Simulation summary

DFT (PBEsol) gives Li at the Zn position in ordered SrMg₀.₅Zn₀.₅ [P4/mmm, #123] (10% Li-doped) a DOS near EF (about ±0.4 eV) of 0.791 states/eV per atom.
DFT (r2SCAN) predicts that W at the Pd position in B2 PdAl [Pm-3m, #221] (1-in-16 replacement) has a lattice parameter along the a axis of 3.056 Å, an average distance from the dopant site to its 8 nearest neighbors of 2.643 Å and a relative variation of the volume per atom of 0.423 %.